First-principles data

r2SCAN+D3(BJ) gives Bi on the S site (BiS) (site 2 of 3) in NaScP2S6 (space group Fdd2, orthorhombic) (1 out of 24) a net μ_spin per cell of 1 μ_B and a max. atomic spin moment ms of 0.288 μ_B.
r2SCAN+rVV10 predicts that Sn on the Au site (SnAu) in AuPO4 (space group C2/c, monoclinic) (1 out of 6) has a net μ_spin per cell of 1 μ_B and a max. atomic spin moment ms of 0.496 μ_B.
AM05 gives a neutral vacancy on the H sublattice (VH) (4-fold site) in FrNaH2 (space group P4/nmm, tetragonal) (supercell size: 32 atoms) a net μ_spin per cell of 0.999 μ_B and a max. atomic spin moment ms of 0.014 μ_B.
vdW-DF-C09 gives F on the O site (F_O) (site 3 of 6) in Sc2ZnVO6 (space group P1, triclinic) (1 out of 18) a net μ_spin per cell of 4 μ_B and a max. atomic spin moment ms of 1.620 μ_B.
LAK predicts that Re on the Ge site (ReGe) in monoclinic In2Ge2O7 (1 out of 8) (remark: doubtful: the moment doesn't fit the electron count, so bands are partly filled on this k-mesh) has a net μ_spin per cell of 2.202 μ_B and a max. atomic spin moment ms of 1.678 μ_B.
PBEsol predicts that a neutral O interstitial (O_i) in double perovskite Sr2GdRuO6 (supercell size: 40 atoms) (remark: not the ground state; doubtful) has a net μ_spin per cell of 40 μ_B.
optB86b-vdW predicts that a neutral Ti-on-Pt antisite defect (TiPt) in Ti4Pt4GeSi3 (space group I-42m, tetragonal) (supercell size: 24 atoms) (remark: doubtful: the moment doesn't fit the electron count, so bands are partly filled on this k-mesh) has a net μ_spin per cell of 3.854 μ_B and a max. atomic spin moment ms of 1.172 μ_B.
HSE06 predicts that a neutral vacancy on the Sb sublattice (VSb) (site 3 of 3) in Ga2B4As3Sb3 (space group P3m1, trigonal) (supercell size: 36 atoms) (remark: doubtful) has a net μ_spin per cell of 0.999 μ_B.
r2SCAN+D3(BJ) predicts that Ge substituting for Ga (site 2 of 2) in GaAl2P3 (space group P3m1) (1 in 8) (remark: doubtful: the moment doesn't fit the electron count, so bands are partly filled on this k-mesh) has a net μ_spin per cell of 0.556 μ_B and a max. atomic spin moment ms of 0.077 μ_B.
r2SCAN predicts that a neutral vacancy on the F sublattice (VF) (6-fold site) in CsK2PdF5 (space group P4/mbm, tetragonal) (supercell size: 36 atoms) has a net μ_spin per cell of 1 μ_B and a max. atomic spin moment ms of 0.616 μ_B.
r2SCAN predicts that Pb substituting for Ti in CaTiF5 (space group C2/c) (16.7% Pb) has a net μ_spin per cell of 4 μ_B and a max. atomic spin moment ms of 0.700 μ_B.
PBEsol+SOC predicts that a neutral C interstitial (C_i) in SnSi6C7 (space group R3, rhombohedral) (supercell size: 28 atoms) has a net μ_spin per cell of 2 μ_B, a max. atomic spin moment ms of 0.348 μ_B and a largest orbital moment magnitude on any atom of 0.000 μ_B.
PBEsol gives Mn on the Nb site (MnNb) in NbAs2 (space group C2/m, monoclinic) (1 out of 16) (remark: doubtful: the moment doesn't fit the electron count, so bands are partly filled on this k-mesh) a net μ_spin per cell of 2.152 μ_B and a max. atomic spin moment ms of 2.224 μ_B.
OFR2 predicts that Pt on the Cr site (PtCr) in K2LiCrF6 (space group Fm-3m, cubic) (1 out of 4) has a net μ_spin per cell of 10 μ_B and a max. atomic spin moment ms of 2.795 μ_B.
r2SCAN predicts that Li2MnBr4 (space group Amm2, orthorhombic) has a net μ_spin per cell of 20 μ_B and a max. atomic spin moment ms of 4.612 μ_B.
TASK predicts that B substituting for Ge in Bi2Ge3O9 (space group P63/m) (1 in 6) has a net μ_spin per cell of 1 μ_B and a max. atomic spin moment ms of 0.432 μ_B.
DD-r2SCANH predicts that Ru substituting for Be in wurtzite BeO (space group P63mc) (5.56% Ru) has a net μ_spin per cell of 2 μ_B and a max. atomic spin moment ms of 1.615 μ_B.
r2SCAN gives Ga substituting for Ge in CaTiGeO5 (space group C2/c) (1 in 4) a net μ_spin per cell of 1 μ_B and a max. atomic spin moment ms of 0.284 μ_B.
r2SCAN predicts that Se on the N site (SeN) (next to 3 Be and 1 P) in Be2PN3 (space group Cmc2_1, orthorhombic) (1 out of 18) (remark: doubtful: two programs disagree under PBEsol) has a net μ_spin per cell of 1 μ_B.
r2SCAN predicts that Si on the Bi site (SiBi) (site 2 of 2) in LaScBi2O6 (space group R3, rhombohedral) (1 out of 6) (remark: doubtful) has a net μ_spin per cell of 0.125 μ_B and a max. atomic spin moment ms of 0.004 μ_B.
r2SCAN gives a neutral vacancy on the H sublattice (VH) (site 2 of 2) in Li3RhH4 (space group Cmcm, orthorhombic) (supercell size: 48 atoms) a net μ_spin per cell of 1 μ_B.
HSE06 gives Se substituting for Ga in zinc-blende GaP (space group F-43m) (3.7% Se) (remark: doubtful) a net μ_spin per cell of 1 μ_B.
PBEsol predicts that a neutral Cs interstitial (Cs_i) in Cs2HgI4 (space group P2_1, monoclinic) (supercell size: 28 atoms) (remark: doubtful: the moment doesn't fit the electron count, so bands are partly filled on this k-mesh) has a net μ_spin per cell of 0.750 μ_B and a max. atomic spin moment ms of 0.210 μ_B.
r2SCAN gives a neutral vacancy on the S sublattice (VS) (site 1 of 3) in MgGd3AlS7 (space group P6_3, hexagonal) (supercell size: 24 atoms) a net μ_spin per cell of 42 μ_B and a max. atomic spin moment ms of 7.012 μ_B.